Simulation summary

Task: estimate the r²SCAN+rVV10 result for OH adsorbed on aminated monoclinic HfO2(001), with 3.8 bridging NH2 and 3.8 bridging OH per nm² (coverage 0.95 × 10¹⁴ cm⁻², molecular state) (remark: not checked against measurements; the surface is metastable, as it has a lower form).
Answer: adsorption energy, negative when adsorption is favourable -1.60 eV

Task: estimate the r²SCAN+rVV10 result for GeH4 adsorbed on 4H-SiC(0001), with one OH on each top Si atom (coverage 1.02 per nm², intact) (remark: not checked against measurements; an idealized termination).
Answer: adsorption energy, negative when adsorption is favourable -0.20 eV